DFT results

## C5H16N2O10P2 (space group No. 2), pressure: 0.5 GPa
HSE06+D3(BJ) results
remark: doubtful
hole mass (harmonic mean over directions): 5.955 m_e

## Ge2Ir3SiTi3 (space group No. 189)
PBEsol results
volume: 14.7 Å³/atom

## CdPb3S2Se2 (space group No. 160), -1.5% equibiaxial strain in (11-20)
TASK results
hole mass (harmonic mean over directions): 0.325 m_e

## PbTi2GeO6 (space group Fm-3m), at 8 GPa
B3PW91 results
calculated smallest direct gap: 3.471 eV

## AuCu3Sn6 (space group No. 166)
OFR2 results
remark: doubtful: it includes the strain energy of another functional's geometry
formation energy: -0.01 eV/atom

## MoPt3 (space group No. 59)
PBEsol+DMFT results
calculated band gap: 0.00 eV

## CuInTe2 (space group Pm)
r²SCAN+D3(BJ) results
lowest optical phonon at the zone centre (negative if imaginary): 16.98 cm⁻¹

## LaPd2Zn2 (space group No. 139)
LAK results
calculated band gap: 0.00 eV